First-principles data

Calculations on IrN2 (P2_1/c) with HSE06 (remark: without LO-TO splitting) yield a highest Γ-point phonon frequency of 973 1/cm.
Calculations on BiHgNaS4 (I-4) with r²SCAN+SOC yield an atomic volume of 30.1 Å³/atom.
Calculations on Cd2GeSiAs4 (I-4) (at 6 GPa) with GLLB-SC yield a calculated lowest direct bandgap of 1.174 eV.
Calculations on InIr2Ti (P4/mmm) with LDA yield a DOS within ~0.2 eV of E_F of 0.576 states/eV per atom and a mean Fermi velocity ⟨v_F⟩ of 3.672 10⁵ m/s.
Calculations on BGaTi3 (Pm-3m) with HSE06 yield an atomic volume of 15.0 Å³/atom.
Calculations on F6HgSi (R-3) with RPA@r²SCAN (remark: doubtful: it includes the strain energy of another functional's geometry) yield a formation energy from the elements of -2.65 eV/atom.
With r2SCAN, we obtain for MgPdTe (F-43m) an atomic volume of 21.4 Å³/atom.
With r2SCAN, we obtain for As2BaPt (P2/m) a lattice constant a of 4.832 angstrom, a b lattice parameter of 4.068 angstrom, a lattice constant c of 5.306 angstrom, a theoretical density of 7.844 g cm⁻³, an average distance from each atom to its closest neighbor of 2.685 angstrom and a β angle of the conventional unit cell of 101.8 °.
Calculations on ordered FeAl0.75Ga0.25Ge (I4mm) with PET-OMat-S (machine-learned potential) (remark: without LO-TO splitting) yield a highest Γ-point phonon frequency of 345 1/cm.
Calculations on Pt3S3SeTe2 (P3m1) (under biaxial strain of +2.4% in the (0001) plane, other dimensions fixed) with r²SCAN+D3(BJ) yield a calculated bandgap of 0.00 eV.
Calculations on Al7P5Sb2 (R3m) with HISS yield an atomic volume of 22.6 Å³/atom.
With HSEsol, we obtain for Al3Cu4Ti (P4/mmm) a DOS within ~0.2 eV of E_F of 0.244 states/eV per atom.